When the (110) surface of V2WFe in Fm-3m (10.4 Å film) is calculated with MACE-MPA-0 (machine-learned potential), the surface energy γ is 2.72 J/m².
We ran DFT (PBEsol) on CoNi5 intermetallic in P4/mmm, no. 123 and found that its C13 is 181.4 GPa, its C33 is 334.2 GPa, its C44 is 156.8 GPa, its maximum atom-resolved spin moment is 1.719 Bohr magnetons, its ν (Hill average) is 0.287 and its polycrystalline P-wave velocity is 6.438 km s⁻¹.
We ran DFT (r2SCAN) on a neutral In-on-P antisite (site 4 of 4) in In7P4As2Sb in Cm, no. 8 (42-atom supercell) (remark: doubtful: the moment doesn't fit the electron count, so bands are partly filled on this k-mesh) and found that its net magnetic moment of the simulation cell (spin only) is 1.75 Bohr magnetons and its maximum atom-resolved spin moment is 0.210 Bohr magnetons.
When an ultrathin sheet of cadmium tin iodide CdSn2I6 in C2/m, no. 12 (1 monolayer) is calculated with DFT (LDA), the valence band maximum below the vacuum level is 6.05 eV.
When Zr4RuPd intermetallic in P4/mmm, no. 123 is calculated with hybrid DFT (HSE06), the D(E) averaged from about 0.4 eV below to about 0.4 eV above EF is 0.606 states/eV per atom.
We ran DFT (r2SCAN) on a neutral Se interstitial in KAsSeO6 in P312, no. 149 (27-atom supercell) and found that its calculated widest gap in the density of states around EF is 1.987 eV and its calculated energy gap between occupied and unoccupied states is 1.987 eV.
We ran PET-OMat-S (machine-learned potential) on the (10-11) surface of Rh2Ni3 in R-3m (8.9 Å film) and found that its surface energy γ is 2.17 J/m².
We ran DFT (r2SCAN) on Hf4Zr4CN7 in Cm and found that its D(E) averaged from about 0.4 eV below to about 0.4 eV above EF is 0.287 states/eV per atom.